| Crystal | Theory | Ca-Cl distance to the leaving ligand in the reactant [Å] | Total Wiberg-Mayer bond order to the leaving ligand | Relaxed force constant of the bond that breaks [N/m] | Bader charge on the leaving ligand in the reactant [e] | Electronic dissociation energy to unrelaxed fragments [kJ/mol] |
|---|---|---|---|---|---|---|
| gas-phase reaction CaCl2 → CaCl + Cl | PBE0-D3(BJ) | 2.451 | 0.36 | 149 | -0.82 | 480 |